Relaxed structures from a DFT study of these cases:
- an N vacancy with added H near the interface of Si3N4 on the polar faces of Al0.25Ga0.75N
- an N vacancy near the interface of Si3N4 on the polar faces of Al0.25Ga0.75N

They can include metastable forms and reference structures, such as a clean host or a free molecule. Learned potentials proposed many of the starting structures, and made any amorphous part.

A periodic cell (Al20Ga55H22N145Si50, charge +2), relaxed in r2SCAN:
292
Lattice="11.4786 0 0 -0.4415 11.4701 0 -0.3003 -0.2072 23.7841" pbc="T T T"
H 7.3 10.306 0.021
N 10.213 1.191 0.478
N 0.058 6.623 0.541
N 9.191 4.4 0.684
N 7.008 1.97 0.785
N 3.852 2.705 0.839
N 0.766 3.512 0.844
N 6.107 5.017 0.773
N 2.143 8.889 0.848
N 10.581 9.672 0.827
N 4.324 11.068 0.779
N 1.654 0.408 0.947
N 3.118 5.796 0.948
N 8.322 7.362 0.924
N 5.262 8.033 0.918
N 7.488 10.411 1.008
Ga 8.756 2.49 1.252
Ga 10.157 7.851 1.34
Al 9.268 10.957 1.321
Ga 6.558 0.268 1.429
Ga 3.377 0.883 1.443
Al 0.423 1.668 1.362
Ga 5.708 3.178 1.406
Ga 10.968 4.862 1.408
Ga 1.81 7.04 1.381
Al 0.858 10.18 1.419
Ga 2.598 4.088 1.464
Ga 7.853 5.564 1.454
Al 4.78 6.261 1.458
Ga 3.92 9.32 1.503
Ga 7.005 8.623 1.55
N 9.246 10.928 3.24
N 0.375 1.745 3.279
N 8.809 2.507 3.261
N 10.982 4.837 3.32
N 10.121 7.833 3.301
N 0.878 10.068 3.332
N 6.547 0.196 3.378
N 3.508 0.945 3.39
N 5.681 3.312 3.364
N 2.593 4.047 3.412
N 7.844 5.538 3.377
N 4.842 6.319 3.381
N 1.752 7.104 3.38
N 3.914 9.311 3.43
N 6.968 8.604 3.46
Ga 1.702 0.435 3.923
Ga 10.115 1.231 3.947
Ga 7.016 2.004 3.933
Al 3.058 5.821 3.929
Ga 10.565 9.64 3.935
Ga 3.921 2.744 3.989
Ga 0.821 3.509 3.97
Ga 9.22 4.278 3.959
Al 6.106 5.048 3.979
Ga -0.015 6.601 3.997
Ga 8.351 7.334 3.983
Al 5.235 8.07 4.019
Al 2.153 8.848 4.002
Ga 7.475 10.424 3.975
Ga 4.363 11.135 4.036
N 1.71 0.449 5.903
N 10.115 1.216 5.906
N 7.007 1.949 5.909
N 3.914 2.741 5.935
N 0.791 3.535 5.932
N 9.271 4.292 5.917
N 6.128 5.035 5.87
N 3.014 5.837 5.86
N 8.356 7.351 5.927
N 5.212 8.122 5.904
N 2.179 8.844 5.912
N 10.554 9.641 5.894
N 7.443 10.445 5.935
N -0.014 6.55 5.957
N 4.387 11.122 5.993
Al 6.566 0.205 6.529
Ga 8.78 2.488 6.512
Ga 5.688 3.248 6.53
Ga 2.588 4.041 6.517
Al 11.002 4.795 6.529
Ga 7.893 5.551 6.503
Ga 4.792 6.311 6.512
Al 1.736 7.087 6.498
Ga 10.132 7.865 6.535
Ga 6.998 8.634 6.508
Al 3.911 9.359 6.522
Ga 9.232 10.905 6.55
Ga 3.47 0.955 6.559
Ga 0.403 1.728 6.558
Ga 0.846 10.137 6.555
N 6.556 0.207 8.441
N 11.012 4.787 8.44
N 1.737 7.088 8.401
N 3.939 9.322 8.419
N 3.437 0.993 8.532
N 0.436 1.69 8.541
N 8.778 2.49 8.464
N 5.65 3.274 8.497
N 2.631 3.997 8.487
N 7.849 5.552 8.455
N 4.845 6.307 8.479
N 10.126 7.902 8.495
N 6.97 8.614 8.468
N 0.853 10.182 8.55
N 9.237 10.9 8.518
Ga 9.218 4.296 9.019
Al 6.121 5.023 9.039
Ga -0.026 6.6 9.034
Ga 8.343 7.357 9.023
Al 5.239 8.081 9.018
Ga 10.108 1.226 9.112
Ga 6.998 1.99 9.087
Al 3.917 2.747 9.094
Ga 0.866 3.503 9.121
Ga 3.042 5.802 9.075
Ga 2.172 8.855 9.104
Ga 7.446 10.404 9.079
Ga 4.327 11.131 9.051
Al 1.736 0.447 9.172
Ga 10.572 9.672 9.208
N 6.144 4.995 10.943
N 5.226 8.079 10.913
N 3.918 2.758 11.004
N 9.214 4.301 10.959
N 2.986 5.831 11.031
N -0.009 6.637 10.994
N 8.377 7.379 10.968
N 7.448 10.406 11.05
N 4.278 11.048 11.001
N 1.709 0.448 11.116
N 10.088 1.286 11.067
N 7.057 1.973 11.069
N 0.841 3.482 11.137
N 2.197 8.806 11.084
N 10.562 9.717 11.311
Ga 10.992 4.832 11.491
Ga 7.874 5.598 11.532
Ga 4.801 6.266 11.543
Ga 6.987 8.602 11.535
Ga 6.48 0.162 11.58
Al 8.799 2.565 11.576
Ga 5.686 3.221 11.623
Al 1.712 7.07 11.641
Al 3.948 9.271 11.581
Ga 3.507 0.967 11.696
Al 0.369 1.698 11.662
Ga 10.112 7.873 11.695
Ga 2.624 4.049 11.772
Ga 9.134 11.03 11.768
Ga 0.968 10.118 11.871
H 0.237 1.514 13.244
H 3.842 1.153 13.303
N 6.087 -0.025 13.408
N 8.951 2.953 13.392
N 10.802 5.207 13.446
N 5.023 6.108 13.449
N 6.963 8.289 13.437
N 8.123 5.78 13.473
N 1.441 7.153 13.536
N 4.074 8.709 13.551
N 5.574 3.146 13.709
N 2.957 4.286 13.651
N 9.019 0.003 13.808
N 1.566 9.821 13.825
H 6.546 3.37 13.947
H 0.003 4.551 13.905
Si 9.172 4.556 13.93
H 4.302 9.65 13.922
Si -0.178 6.829 13.961
Si 8.302 7.383 13.99
Si 5.47 7.618 14.039
Si 4.565 4.649 14.201
H 0.443 2.649 14.266
Si 2.427 8.375 14.307
Si 5.543 1.321 14.399
H 9.315 10.987 14.367
Si 6.945 11.201 14.476
Si 8.822 1.719 14.564
N 0.55 3.4 14.969
N 7.233 1.395 15.111
Si 2.187 3.878 15.104
Si 0.898 10.605 15.118
N 1.516 0.803 15.386
N 10.67 10.63 15.543
N 9.264 4.376 15.596
N 8.522 7.906 15.643
N 3.373 2.723 15.695
N 5.707 7.651 15.748
N 4.644 0.44 15.76
N 10.086 1.835 15.768
N -0.28 6.939 15.848
N 6.59 10.185 15.774
N 4.718 4.823 15.933
Si 10.629 3.441 16.014
H 0.499 7.598 16.017
N 2.806 8.036 15.998
Si -0.112 0.802 16.14
Si 3.023 1.166 16.148
H 9.057 5.124 16.243
N 1.956 5.236 16.245
Si 7.039 8.613 16.275
Si 4.381 7.915 16.749
N 1.284 9.991 16.75
Si 4.548 3.327 16.829
Si 9.774 7.644 16.793
Si 5.273 10.869 16.777
H 6.428 2.047 16.909
Si 3.467 5.378 17.051
Si 0.552 5.625 17.104
Si -0.354 10.217 17.176
N 4.258 9.562 17.377
N 11.084 4.173 17.47
Si 2.53 9.168 17.474
N 5.703 2.349 17.567
H 6.834 6.025 17.658
N 2.599 1.343 17.791
N 10.316 8.925 17.809
N -0.14 0.324 17.866
N 9.415 6.42 17.898
N 4.062 6.692 17.944
N 6.862 0.114 18.023
N 3.5 3.989 18.041
N 7.128 8.757 17.984
H 2.057 0.605 18.215
N 0.62 6.734 18.421
H 8.729 2.126 18.558
Si 7.935 5.977 18.633
Si 7.387 10.359 18.731
Si 2.687 2.72 18.8
Si 10.061 3.861 18.942
Si 5.92 1.273 19.01
N 9.648 2.192 18.99
N 8.373 4.423 19.189
Si 10.578 6.501 19.221
N 2.107 8.838 19.192
Si 10.373 0.679 19.302
N 8.992 10.665 19.363
Si 10.116 9.296 19.532
Si 6.517 8.117 19.564
Si 4.293 6.265 19.677
N 4.989 -0.075 19.801
N 1.311 3.018 19.824
Si 1.622 7.259 19.812
N 10.951 4.971 19.918
N 3.837 2.288 19.971
N 5.438 4.893 20.005
N 2.575 5.847 20.119
N 7.517 6.85 20.076
N 4.909 7.914 20.108
N 6.42 2.473 20.221
N 9.906 7.753 20.153
N 6.655 9.743 20.159
Si 7.124 4.041 20.3
N 2.154 0.31 20.363
Si 1.147 4.638 20.486
N -0.019 9.88 20.471
Si 1.732 10.057 20.452
Si 4.912 3.361 20.615
Si 3.79 0.729 20.655
Si 4.796 9.731 20.657
Si 1.142 1.586 20.92
N 11.003 0.924 21.004
H -0.372 10.702 20.983
Si 8.707 7.353 21.324
N 0.713 7.354 21.404
H 0.179 8.223 21.373
N 3.153 9.867 21.528
Si 7.275 10.085 21.769
N 8.382 0.271 22.013
N 7.363 4.319 22.032
N 0.784 4.819 22.186
N 9.563 6.016 22.208
N 8.225 8.736 22.155
N 4.089 0.932 22.33
N 4.524 3.639 22.267
N 5.546 10.137 22.252
H 7.578 0.812 22.357
Si 9.817 1.246 22.394
N 1.685 2.29 22.397
N 10.123 3.026 22.377
H 5.484 6.13 22.392
Si -0.15 6.231 22.515
Si 8.971 4.392 22.697
Si 5.778 4.743 22.808
Si 4.069 10.819 22.819
Si 3.442 2.403 22.906
Si 0.385 3.338 22.908
H 1.921 8.664 23.611
H 10.234 9.444 23.586
H 7.963 7.306 23.697
H 4.99 7.882 23.681

A periodic cell (Al20Ga55H22N145Si50, charge +2), relaxed in r2SCAN:
292
Lattice="11.4786 0 0 -0.4415 11.4701 0 -0.3003 -0.2072 23.7841" pbc="T T T"
H 7.301 10.309 0.024
N 10.214 1.194 0.478
N 0.059 6.626 0.54
N 9.191 4.402 0.683
N 7.009 1.974 0.79
N 3.851 2.709 0.84
N 0.767 3.516 0.843
N 6.107 5.02 0.772
N 2.145 8.892 0.849
N 10.581 9.674 0.828
N 4.323 11.073 0.781
N 8.323 7.364 0.925
N 5.263 8.035 0.92
N 1.655 0.41 0.953
N 3.119 5.798 0.956
N 7.488 10.415 1.01
Ga 8.759 2.492 1.248
Ga 10.158 7.852 1.336
Al 9.269 10.961 1.319
Ga 6.557 0.27 1.428
Ga 3.378 0.887 1.443
Al 0.423 1.672 1.359
Ga 5.707 3.182 1.404
Ga 10.968 4.866 1.404
Ga 1.809 7.043 1.378
Al 0.859 10.181 1.419
Ga 2.596 4.09 1.462
Ga 7.853 5.566 1.451
Al 4.782 6.263 1.458
Ga 7.006 8.625 1.549
Ga 3.921 9.323 1.502
N 9.247 10.929 3.241
N 0.376 1.747 3.279
N 8.811 2.508 3.261
N 10.983 4.839 3.32
N 10.123 7.834 3.301
N 0.88 10.068 3.333
N 6.549 0.197 3.38
N 3.511 0.946 3.391
N 5.683 3.314 3.365
N 2.595 4.048 3.413
N 7.846 5.54 3.377
N 4.845 6.321 3.384
N 1.754 7.105 3.382
N 3.917 9.312 3.432
N 6.97 8.605 3.461
Ga 1.703 0.437 3.918
Ga 10.116 1.233 3.945
Ga 7.018 2.006 3.931
Al 3.061 5.822 3.925
Ga 10.566 9.641 3.932
Ga 3.923 2.746 3.987
Ga 0.823 3.51 3.966
Ga 9.221 4.279 3.956
Al 6.109 5.048 3.979
Ga -0.013 6.602 3.995
Ga 8.353 7.334 3.98
Al 5.239 8.071 4.019
Al 2.156 8.848 4.001
Ga 7.477 10.425 3.974
Ga 4.365 11.136 4.035
N 1.713 0.449 5.902
N 10.117 1.215 5.906
N 7.01 1.949 5.91
N 3.918 2.741 5.936
N 0.794 3.535 5.93
N 9.274 4.293 5.918
N 6.133 5.034 5.873
N 3.019 5.836 5.861
N 8.359 7.351 5.927
N 5.218 8.122 5.907
N 2.183 8.844 5.914
N 10.556 9.641 5.894
N 7.446 10.444 5.937
N -0.01 6.55 5.958
N 4.391 11.122 5.994
Al 6.57 0.205 6.528
Ga 8.783 2.489 6.51
Ga 5.692 3.248 6.53
Ga 2.591 4.039 6.512
Al 11.005 4.794 6.524
Ga 7.898 5.552 6.505
Ga 4.798 6.311 6.51
Al 1.741 7.086 6.494
Ga 10.135 7.864 6.532
Ga 7.004 8.633 6.51
Al 3.916 9.359 6.52
Ga 0.847 10.137 6.549
Ga 9.234 10.904 6.547
Ga 3.474 0.955 6.556
Ga 0.405 1.727 6.553
N 6.561 0.207 8.441
N 11.018 4.785 8.437
N 1.745 7.085 8.403
N 3.947 9.321 8.42
N 3.44 0.99 8.532
N 0.439 1.688 8.537
N 8.782 2.49 8.464
N 5.655 3.275 8.501
N 2.635 3.993 8.485
N 7.856 5.554 8.462
N 4.853 6.306 8.482
N 10.132 7.899 8.493
N 6.979 8.611 8.476
N 0.855 10.179 8.547
N 9.24 10.897 8.518
Ga 9.225 4.295 9.018
Al 6.13 5.022 9.043
Ga -0.023 6.595 9.025
Ga 8.355 7.357 9.034
Al 5.246 8.08 9.018
Ga 10.112 1.223 9.107
Ga 7.003 1.989 9.086
Al 3.921 2.744 9.093
Ga 0.869 3.499 9.116
Ga 3.054 5.794 9.064
Ga 2.178 8.858 9.089
Ga 7.449 10.404 9.082
Ga 4.333 11.132 9.051
Al 1.738 0.444 9.165
Ga 10.572 9.668 9.206
N 5.234 8.079 10.916
N 3.922 2.753 11.007
N 9.225 4.301 10.957
N 6.155 4.997 10.953
N 3.001 5.82 11.029
N 0.008 6.632 10.987
N 8.405 7.38 10.988
N 4.283 11.047 11
N 1.704 0.437 11.107
N 10.091 1.28 11.061
N 7.06 1.975 11.07
N 0.847 3.476 11.133
N 2.202 8.808 11.084
N 7.448 10.406 11.056
N 10.56 9.71 11.309
Ga 11.002 4.829 11.503
Ga 7.892 5.598 11.533
Ga 4.814 6.269 11.545
Ga 7 8.598 11.536
Ga 6.481 0.166 11.586
Al 8.806 2.563 11.571
Ga 5.691 3.219 11.625
Al 1.728 7.07 11.569
Al 3.956 9.275 11.579
Ga 3.498 0.957 11.702
Al 0.369 1.692 11.658
Ga 10.149 7.862 11.725
Ga 2.629 4.032 11.763
Ga 9.136 11.028 11.773
Ga 0.955 10.113 11.854
H 0.241 1.508 13.238
H 3.751 1.118 13.292
N 6.088 0 13.417
N 8.964 2.946 13.381
N 10.822 5.203 13.444
N 6.951 8.282 13.436
N 8.149 5.778 13.479
N 5.003 6.126 13.459
N 1.553 7.023 13.566
N 4.079 8.736 13.559
N 5.555 3.155 13.719
N 2.914 4.364 13.667
N 9.023 0.001 13.81
H 2.027 6.11 13.773
N 1.482 9.705 13.826
H 0.005 4.537 13.913
Si 9.194 4.541 13.939
H 4.319 9.678 13.924
H 6.525 3.396 13.956
Si 8.234 7.357 14.048
Si -0.236 6.837 14.072
Si 5.46 7.635 14.054
Si 4.553 4.665 14.219
H 0.442 2.639 14.275
Si 5.579 1.339 14.435
Si 2.464 8.383 14.356
H 9.316 10.983 14.373
Si 6.952 11.21 14.482
Si 8.84 1.724 14.568
N 0.546 3.386 14.98
N 7.25 1.407 15.121
Si 2.171 3.875 15.133
Si 0.883 10.563 15.12
N 1.532 0.768 15.353
N 10.666 10.62 15.539
N 9.221 4.321 15.601
N 8.517 7.923 15.648
N 3.37 2.724 15.679
N 4.653 0.452 15.761
N 10.101 1.824 15.765
N -0.384 6.825 15.814
N 5.72 7.662 15.756
N 6.59 10.196 15.777
N 4.706 4.834 15.941
Si 10.625 3.439 16.035
N 2.843 8.035 16.006
Si -0.099 0.788 16.133
Si 3.021 1.162 16.135
H 9.069 5.105 16.223
N 1.95 5.264 16.219
Si 7.049 8.631 16.292
Si 4.534 3.338 16.834
Si 9.826 7.606 16.75
Si 4.404 7.924 16.773
N 1.293 9.992 16.75
Si 5.274 10.877 16.789
H 6.433 2.079 16.929
Si 0.504 5.747 17
Si 3.442 5.394 17.056
Si -0.353 10.197 17.173
N 4.26 9.573 17.386
N -0.39 4.214 17.456
Si 2.526 9.163 17.479
N 5.69 2.362 17.572
H 6.825 6.038 17.67
N 2.585 1.354 17.774
N 10.299 8.918 17.795
N -0.13 0.315 17.857
N 9.405 6.432 17.904
N 6.857 0.126 18.027
N 3.475 3.996 18.032
N 4.064 6.696 17.952
N 7.115 8.772 17.995
H 2.051 0.609 18.198
N 0.611 6.758 18.411
H 8.732 2.143 18.572
Si 7.936 5.985 18.636
Si 7.384 10.371 18.739
Si 2.674 2.723 18.796
Si 10.075 3.883 18.913
Si 5.909 1.281 19.016
N 9.667 2.206 18.965
N 8.371 4.427 19.187
Si 10.576 6.511 19.21
N 2.117 8.843 19.194
Si 10.378 0.686 19.286
N 8.991 10.676 19.355
Si 10.112 9.295 19.511
Si 6.517 8.123 19.573
Si 4.287 6.272 19.685
N 4.985 -0.072 19.805
N 1.308 3.021 19.826
Si 1.61 7.263 19.794
N 10.949 4.983 19.916
N 3.84 2.29 19.956
N 5.431 4.898 20.006
N 2.569 5.854 20.113
N 7.512 6.855 20.084
N 4.907 7.921 20.114
N 6.418 2.478 20.224
N 9.904 7.76 20.156
N 6.653 9.751 20.166
Si 7.125 4.047 20.297
N 2.151 0.316 20.359
Si 1.728 10.061 20.447
Si 1.138 4.648 20.475
N -0.02 9.885 20.45
Si 4.908 3.366 20.612
Si 3.785 0.734 20.654
Si 4.792 9.734 20.661
Si 1.138 1.59 20.919
N 11 0.928 20.999
H -0.378 10.702 20.965
Si 8.707 7.36 21.323
N 0.711 7.361 21.401
H 0.172 8.226 21.367
N 3.149 9.874 21.531
Si 7.273 10.089 21.774
N 8.379 0.277 22.014
N 7.36 4.322 22.032
N 0.785 4.823 22.182
N 9.561 6.022 22.211
N 8.219 8.739 22.163
N 4.086 0.938 22.329
N 4.519 3.643 22.265
N 5.543 10.142 22.257
H 7.575 0.821 22.352
Si 9.817 1.25 22.386
N 1.682 2.292 22.399
N 10.122 3.03 22.378
H 5.481 6.135 22.394
Si -0.15 6.237 22.506
Si 8.971 4.397 22.694
Si 5.776 4.746 22.804
Si 4.065 10.824 22.818
Si 3.438 2.408 22.905
Si 0.384 3.345 22.904
H 1.921 8.667 23.611
H 10.234 9.446 23.587
H 7.964 7.311 23.698
H 4.992 7.884 23.683

A periodic cell (Al20Ga55H22N145Si50, charge +1, net moment 1 μB), relaxed in r2SCAN:
292
Lattice="11.4786 0 0 -0.4415 11.4701 0 -0.3003 -0.2072 23.7841" pbc="T T T"
H 7.27 10.317 0.016
N 10.195 1.197 0.474
N 0.04 6.628 0.538
N 9.173 4.406 0.679
N 6.988 1.978 0.781
N 3.832 2.712 0.834
N 0.749 3.519 0.838
N 6.089 5.025 0.767
N 2.121 8.896 0.842
N 10.559 9.678 0.821
N 4.305 11.075 0.773
N 1.633 0.415 0.942
N 3.097 5.802 0.941
N 8.301 7.369 0.918
N 5.24 8.04 0.911
N 7.466 10.419 1.001
Ga 8.737 2.497 1.246
Ga 10.137 7.856 1.334
Al 9.246 10.965 1.315
Ga 6.536 0.276 1.426
Ga 3.356 0.89 1.438
Al 0.402 1.676 1.359
Ga 5.687 3.186 1.4
Ga 10.95 4.869 1.403
Ga 7.834 5.571 1.448
Ga 1.789 7.047 1.378
Al 0.836 10.187 1.416
Ga 2.578 4.095 1.46
Al 4.758 6.267 1.452
Ga 6.983 8.63 1.544
Ga 3.897 9.328 1.497
N 9.222 10.936 3.233
N 0.352 1.754 3.275
N 8.786 2.515 3.255
N 10.959 4.845 3.313
N 10.097 7.842 3.294
N 0.853 10.076 3.327
N 6.522 0.205 3.373
N 3.483 0.953 3.384
N 5.656 3.32 3.357
N 2.568 4.056 3.408
N 7.82 5.546 3.37
N 4.816 6.327 3.374
N 1.728 7.112 3.374
N 3.888 9.32 3.423
N 6.942 8.613 3.452
Ga 1.677 0.443 3.925
Ga 10.091 1.239 3.946
Ga 6.992 2.013 3.931
Al 3.032 5.83 3.93
Ga 10.54 9.648 3.933
Ga 3.895 2.753 3.987
Ga 0.796 3.518 3.971
Ga 9.197 4.286 3.955
Al 6.08 5.056 3.973
Ga -0.04 6.609 3.995
Ga 8.326 7.342 3.979
Al 5.208 8.078 4.013
Al 2.126 8.855 4.002
Ga 7.45 10.434 3.971
Ga 4.337 11.143 4.033
N 1.681 0.457 5.902
N 10.088 1.225 5.902
N 6.979 1.96 5.903
N 3.884 2.75 5.931
N 0.762 3.546 5.929
N 9.246 4.302 5.909
N 6.096 5.043 5.859
N 2.982 5.847 5.858
N -0.043 6.561 5.948
N 8.326 7.361 5.917
N 5.179 8.131 5.895
N 2.147 8.852 5.909
N 10.526 9.65 5.888
N 7.416 10.457 5.927
N 4.358 11.131 5.986
Al 6.537 0.215 6.527
Ga 8.753 2.5 6.512
Ga 5.659 3.259 6.53
Ga 2.558 4.051 6.522
Al 10.974 4.81 6.535
Ga 7.863 5.558 6.496
Ga 4.762 6.32 6.512
Al 1.702 7.096 6.508
Ga 10.104 7.874 6.539
Ga 6.966 8.644 6.501
Al 3.879 9.368 6.521
Ga 3.441 0.964 6.562
Ga 0.375 1.739 6.562
Ga 0.814 10.145 6.564
Ga 9.206 10.913 6.552
N 6.522 0.221 8.434
N 10.983 4.809 8.441
N 7.813 5.553 8.435
N 1.696 7.098 8.407
N 6.928 8.629 8.449
N 3.902 9.334 8.413
N 3.405 1.001 8.53
N 0.406 1.703 8.54
N 8.749 2.504 8.457
N 5.617 3.285 8.492
N 2.598 4.006 8.485
N 4.81 6.315 8.472
N 10.088 7.914 8.484
N 9.209 10.91 8.514
N 0.819 10.19 8.553
Ga 9.189 4.314 9.023
Al 6.09 5.035 9.041
Ga 8.302 7.363 9.011
Al 5.2 8.091 9.013
Ga 10.077 1.239 9.111
Ga 6.97 2.003 9.086
Al 3.884 2.757 9.096
Ga 0.83 3.522 9.132
Ga 3.005 5.814 9.082
Ga -0.072 6.627 9.082
Ga 2.139 8.861 9.118
Ga 7.414 10.415 9.069
Ga 4.295 11.137 9.056
Al 1.702 0.455 9.178
Ga 10.536 9.67 9.232
N 6.109 5.003 10.942
N 8.305 7.383 10.918
N 5.174 8.089 10.9
N 3.888 2.765 11.001
N 9.188 4.321 10.953
N 2.95 5.838 11.03
N -0.068 6.688 11.033
N 7.413 10.425 11.032
N 4.247 11.055 11.004
N 1.678 0.457 11.121
N 10.056 1.306 11.06
N 7.03 1.989 11.063
N 0.806 3.501 11.137
N 2.167 8.812 11.093
N 10.531 9.738 11.303
Ga 10.961 4.875 11.521
Ga 7.845 5.615 11.539
Ga 4.765 6.277 11.547
Ga 6.937 8.617 11.507
Ga 6.451 0.178 11.573
Al 8.774 2.592 11.579
Ga 5.656 3.233 11.619
Al 3.914 9.276 11.602
Ga 3.474 0.976 11.699
Al 0.337 1.716 11.661
Al 1.672 7.074 11.675
Ga 9.106 11.042 11.748
Ga 2.591 4.059 11.777
Ga 10.01 7.925 11.843
Ga 0.933 10.115 11.877
H 0.202 1.52 13.24
H 3.814 1.166 13.307
N 6.065 0.007 13.404
N 8.922 2.995 13.387
N 6.902 8.335 13.413
N 10.823 5.201 13.461
N 8.137 5.846 13.481
N 5.006 6.111 13.452
N 1.544 7.078 13.57
N 4.072 8.711 13.57
N 5.559 3.156 13.701
N 2.948 4.262 13.652
Si 8.398 7.532 13.714
N 8.992 0.045 13.788
N 1.559 9.787 13.829
H 6.533 3.379 13.932
H -0.006 4.507 13.882
Si 9.169 4.608 13.94
H 4.3 9.649 13.943
Si 5.475 7.618 14.038
Si -0.066 6.801 14.114
Si 4.549 4.651 14.198
H 0.441 2.636 14.289
Si 2.439 8.34 14.326
H 9.306 11.052 14.326
Si 5.515 1.345 14.4
Si 6.924 11.24 14.463
Si 8.795 1.769 14.563
N 0.549 3.375 15.001
N 7.209 1.421 15.115
Si 2.177 3.881 15.114
Si 0.903 10.581 15.116
H 9.11 9.082 15.331
N 1.5 0.787 15.373
N 9.211 4.338 15.603
N 8.659 8.172 15.568
N 10.665 10.6 15.552
N 3.368 2.716 15.699
N 4.63 0.439 15.765
N 10.07 1.829 15.761
N 5.764 7.64 15.757
N 6.589 10.219 15.768
N 4.712 4.821 15.931
N -0.333 6.779 15.867
Si 10.614 3.446 16.023
N 2.857 8.038 16.015
Si -0.128 0.793 16.126
Si 3.003 1.161 16.148
H 9.075 5.115 16.237
N 1.962 5.235 16.245
Si 7.035 8.663 16.274
Si 4.54 3.329 16.829
Si 9.922 7.595 16.773
Si 4.422 7.913 16.76
N 1.325 10.023 16.756
Si 5.264 10.883 16.782
H 6.421 2.053 16.907
Si 3.46 5.384 17.047
Si 0.525 5.71 17.026
Si -0.31 10.214 17.192
N 4.287 9.561 17.395
N 11.072 4.194 17.467
Si 2.547 9.151 17.459
N 5.698 2.351 17.569
H 6.806 6.037 17.666
N 2.584 1.351 17.791
N 10.355 8.92 17.809
N -0.139 0.326 17.859
N 9.379 6.452 17.891
N 4.086 6.685 17.948
N 6.867 0.124 18.026
N 3.501 3.995 18.045
N 7.133 8.768 17.979
H 2.057 0.609 18.224
N 0.604 6.731 18.44
H 8.73 2.125 18.525
Si 7.918 5.988 18.628
Si 7.39 10.368 18.732
Si 2.675 2.732 18.793
Si 10.059 3.869 18.91
Si 5.921 1.28 19.007
N 9.636 2.194 18.98
N 8.358 4.432 19.178
Si 10.561 6.496 19.214
N 2.112 8.839 19.187
Si 10.369 0.684 19.289
N 8.995 10.664 19.355
Si 10.121 9.291 19.517
Si 6.51 8.125 19.56
Si 4.285 6.27 19.676
N 4.984 -0.064 19.8
N 1.299 3.024 19.82
Si 1.606 7.261 19.802
N 10.922 4.968 19.924
N 3.819 2.299 19.974
N 5.431 4.9 20.013
N 2.569 5.855 20.119
N 7.504 6.858 20.077
N 4.904 7.924 20.11
N 6.409 2.479 20.222
N 9.898 7.755 20.153
N 6.649 9.75 20.156
Si 7.115 4.05 20.291
N 2.147 0.313 20.36
Si 1.729 10.058 20.44
Si 1.125 4.647 20.472
N -0.02 9.882 20.464
Si 3.781 0.739 20.649
Si 4.9 3.367 20.612
Si 4.787 9.738 20.651
Si 1.133 1.592 20.912
N 10.994 0.93 20.997
H -0.376 10.701 20.977
Si 8.698 7.361 21.319
N 0.706 7.361 21.413
H 0.171 8.229 21.379
N 3.148 9.873 21.524
Si 7.267 10.09 21.766
N 8.372 0.278 22.004
N 7.351 4.325 22.028
N 0.771 4.824 22.179
N 9.548 6.024 22.21
N 8.214 8.741 22.156
N 5.538 10.147 22.248
H 7.566 0.822 22.336
N 4.078 0.939 22.326
N 4.511 3.645 22.265
Si 9.807 1.253 22.383
N 1.672 2.294 22.394
N 10.109 3.031 22.375
H 5.473 6.139 22.39
Si -0.161 6.238 22.508
Si 8.958 4.399 22.691
Si 5.765 4.75 22.8
Si 4.057 10.826 22.811
Si 3.427 2.41 22.9
Si 0.371 3.345 22.9
H 1.896 8.669 23.605
H 10.211 9.449 23.581
H 7.944 7.314 23.69
H 4.967 7.889 23.674
